Simulation summary

Formula  System  Functional  Remark  Activation energy for molecular desorption from the Arrhenius equation at 250 °C [eV]  log10 of the molecular desorption rate constant in s⁻¹ at 150 °C  log10 of the molecular desorption rate constant in s⁻¹ at 250 °C  log10 of the molecular desorption rate constant in s⁻¹ at 350 °C  log10 of the molecular desorption rate constant in s⁻¹ at 450 °C
amorphous SiO2 with 4.1 OH per nm², carrying the product of O-H* + MoCp2H2 → O-MoH(C5H5)2* + H2  H2 adsorbed, 1.45 nm² supercell  transition-state theory on optB88-vdW//r²SCAN+rVV10  not checked against measurements; one patch of a glass that a learned potential made; the precursor's own reaction is doubtful; the slab has a lower form  0.07  12.3  12.5  12.6  12.6